compound	space group	functional	effective mass of electrons [m0]
Rb₂LiMnH₆	No. 164	r²SCAN+rVV10	1.44